Calculated properties

1. Si_3≡Si• centre near the interface of SiO2 on Si0.75Ge0.25(001) strained to Si, 0.8 Å into the Si0.75Ge0.25 from interface 2, total charge 0, reaction: Si-H + NH3 → Si-NH2 + H2: HSE06 + transition-state theory with a kT/h prefactor (remark: one path at one site in one model; not checked against measurements) log10 of the zero-point-corrected forward rate per second (at 125 °C) 2.4, log10 of the zero-point-corrected forward rate per second (at 400 °C) 6.9, log10 of the zero-point-corrected reverse rate per second (at 125 °C) 1.8, log10 of the zero-point-corrected reverse rate per second (at 400 °C) 6.6
2. Ge dangling bond backed by two Ge atoms and one Si atom near the interface of SiO2 on Si0.25Ge0.75(001) at its own lattice constant, 0.5 Å into the Si0.25Ge0.75 from interface 2, total charge 0, reaction: Ge• + HCl → Ge-Cl + H: r²SCAN + transition-state theory with a kT/h prefactor (remark: one path at one site in one model; a route with other bond changes is lower; not checked against measurements) log10 of the zero-point-corrected forward rate per second (at 125 °C) -0.3, log10 of the zero-point-corrected forward rate per second (at 400 °C) 5.3
3. an N vacancy near the interface of SiO2 on the polar faces of Al0.25Ga0.75N, 0.7 Å into the Al0.25Ga0.75N from interface 2, the N face, (000-1), of Al0.25Ga0.75N against SiO2, total charge +2, reaction: H in the N vacancy → the vacancy + H on a nearby anion: HSE06 + transition-state theory with a kT/h prefactor (remark: one path at one site in one model; may include a change elsewhere in the stack; not checked against measurements) log10 of the zero-point-corrected forward rate per second (at 125 °C) -5.7, log10 of the zero-point-corrected forward rate per second (at 400 °C) 2.2
4. Si dangling bond with three Si back-bonds in the near-interface region of Si(001) covered by HfSiO4, 0.6 Å into the Si from interface 1, the upper (001) face of Si against HfSiO4, total charge 0, reaction: Si-H + H2O → Si-OH + H2: r²SCAN+rVV10 + transition-state theory with a kT/h prefactor (remark: one path at one site in one model; not checked against measurements) log10 of the zero-point-corrected forward rate per second (at 125 °C) -11.0, log10 of the zero-point-corrected forward rate per second (at 400 °C) -1.0, log10 of the zero-point-corrected reverse rate per second (at 125 °C) -4.8, log10 of the zero-point-corrected reverse rate per second (at 400 °C) 2.7
5. a regular Si-O bond near the interface of SiO2 on the polar faces of GaN, 1.3 Å into the amorphous SiO2 from interface 1, the Ga face, (0001), of GaN against SiO2, total charge 0, reaction: among the atoms of Si-O + HCl, a step that breaks O-H and forms O-H: HSE06 + transition-state theory with a kT/h prefactor (remark: one path at one site in one model; a more direct path may be much lower; not checked against measurements) log10 of the zero-point-corrected forward rate per second (at 125 °C) 0.5, log10 of the zero-point-corrected forward rate per second (at 400 °C) 5.8, log10 of the zero-point-corrected reverse rate per second (at 125 °C) -2.2, log10 of the zero-point-corrected reverse rate per second (at 400 °C) 4.2
6. O₂Si-back-bonded Si dangling bond near the SiO2/Si(111) interface, 1.4 Å into the amorphous SiO2 from interface 1, total charge 0, reaction: Si-H + H2O → Si-OH + H2: HSE06 + transition-state theory with a kT/h prefactor (remark: one path at one site in one model; not checked against measurements) log10 of the zero-point-corrected forward rate per second (at 125 °C) -5.9, log10 of the zero-point-corrected forward rate per second (at 400 °C) 2.0, log10 of the zero-point-corrected reverse rate per second (at 125 °C) -13.5, log10 of the zero-point-corrected reverse rate per second (at 400 °C) -2.5
7. a regular Hf-O bond near the interface of orthorhombic HfO2(100) on amorphous SiO2, 0.6 Å into the orthorhombic HfO2 from interface 1, total charge 0, reaction: Hf-O + H2 → Hf-H + H-O: r²SCAN+rVV10 + transition-state theory with a kT/h prefactor (remark: one path at one site in one model; not checked against measurements) log10 of the zero-point-corrected forward rate per second (at 125 °C) -9.6, log10 of the zero-point-corrected forward rate per second (at 400 °C) -0.2, log10 of the zero-point-corrected reverse rate per second (at 125 °C) 4.0, log10 of the zero-point-corrected reverse rate per second (at 400 °C) 7.9
8. unsaturated bond on a C atom bonded to three Si atoms, close to the interface of SiO2 on 4H-SiC(1-100), 1.2 Å into the 4H-SiC from interface 2, total charge 0, reaction: C• + H2 → C-H + H: r²SCAN + transition-state theory with a kT/h prefactor (remark: one path at one site in one model; the same calculation in HSE06 missed its lab check) log10 of the zero-point-corrected forward rate per second (at 125 °C) 3.6, log10 of the zero-point-corrected forward rate per second (at 400 °C) 7.7, log10 of the zero-point-corrected reverse rate per second (at 125 °C) 7.2, log10 of the zero-point-corrected reverse rate per second (at 400 °C) 9.8